At the DFT (PBE) level, a 2D sheet of lead bromide shows a mean 2D Young's modulus of 14.37 N/m.
According to PW91, TiAl2 (#65) (uniaxial strain ε = +1.2% along [100]) has a D(E) averaged from about 0.2 eV below to about 0.2 eV above EF of 0.462 states/eV per atom.
According to DFT (PBE), Zr3InN4 (#221) has a bulk modulus of 210 GPa.
According to revTPSS, Al3Ga3WO12 (R3) has an average volume per atom of 9.6 Å3/atom.
At the PET-OMat-S+D3(BJ) (machine-learned potential) level, YGaN2 (I41/amd) shows a lowest zone-centre optic mode frequency (negative when imaginary) of -237.5 1/cm.
According to MACE-MPA-0 (machine-learned potential), ordered W0.5Mo0.5O3 (#74) (uniaxial strain ε = +1.5% along [010]) has an average volume per atom of 14.7 Å3/atom.
According to MACE-MPA-0+D3(BJ) (machine-learned potential), KLiS2 (P63/mmc) (remark: without LO-TO splitting) has an ω_max(Γ) of 437 1/cm.
At the MACE-MPA-0 (machine-learned potential) level, InGa2AlO6 (Cm) (+2% biaxial strain in the (010) plane) shows an average volume per atom of 11.9 Å3/atom.
At the r2SCAN meta-GGA level, ordered Sn0.4Si0.1Ge0.5 (#44) (uniaxial strain ε = +1.5% along [010]) shows a D(E) averaged from about 0.2 eV below to about 0.2 eV above EF of 0.058 states/eV per atom, a strain energy Es of 1.752 meV/atom and a stress along the uniaxial loading direction (positive for tension) of 1.335 GPa.
According to r²SCAN+D3(BJ), Hf2P3I3 (#6) has a lattice parameter a of 6.068 Å, a unit-cell parameter b of 3.820 Å, a lattice constant c of 9.248 Å, a calculated density of 6.461 g/cm³, a mean nearest-neighbor separation of 2.614 Å and a β (conventional cell) of 95.21 °.
According to DFT (PBEsol), FeRu (#166) (remark: not the ground state) has a calculated E_gap of 0.00 eV.
At the HSE06@PBE level, ordered WSe1.5Te0.5 (#164) (24% unlike-species pairs, P-3m1 ordering) shows a calculated E_gap of 0.90 eV.
According to DFT (PBEsol), tausonite (strontium titanate) (remark: doubtful) has a direction-averaged hole mass mh (harmonic mean) of 1.125 mₑ.
At the DFT (PBEsol) level, ordered Ta0.5Nb0.5N (#12) shows a D(E) averaged from about 0.2 eV below to about 0.2 eV above EF of 0.188 states/eV per atom.
At the PBE+D3(BJ) level, orthorhombic magnesium silicon nitride (#33) (uniaxial strain ε = +1.2% along [010]) shows a strain energy Es of 1.017 meV/atom and a stress along the uniaxial loading direction (positive for tension) of 2.582 GPa.
At the DFT (PBE) level, barium hafnium sulfide (#156) (remark: without LO-TO splitting) shows an ω_max(Γ) of 359 1/cm.
According to r2SCAN meta-GGA, TaBiSb2O10 (#6) (remark: doubtful) has a D(E) averaged from about 0.4 eV below to about 0.4 eV above EF of 0.161 states/eV per atom.
According to DFT (PBE), WMoPt2 (Pm) (remark: doubtful: it includes the strain energy of another functional's geometry) has a heat of formation of -0.18 eV/atom.
At the WC level, RuSn2 (#140) (pressurized to 20 GPa) shows a D(E) averaged from about 0.2 eV below to about 0.2 eV above EF of 0.562 states/eV per atom.
According to r²SCAN0, Ga4P2AsSb (#25) (+2% (100) biaxial strain, out-of-plane dimension fixed) has a calculated E_gap of 1.58 eV.
At the MACE-MPA-0 (machine-learned potential) level, ScIn3O6 (#146) shows a heat of formation of -2.19 eV/atom.
At the vdW-DF2 level, Cs2NaAlCl6 (#225) shows a Voigt–Reuss–Hill shear modulus of 14.21 GPa, a Young's modulus (Voigt–Reuss–Hill average) of 36.02 GPa, a stiffness matrix element C11 of 43.92 GPa, a stiffness matrix element C12 of 16.75 GPa and a stiffness matrix element C44 of 14.65 GPa.
At the r2SCAN meta-GGA level, Rb2MnI6O18 (#148) shows a largest on-site spin moment of 2.880 Bohr magnetons.
According to r²SCAN+D3(BJ)-ATM, Bi3Te2S (P-3m1) has an average volume per atom of 32.5 Å3/atom.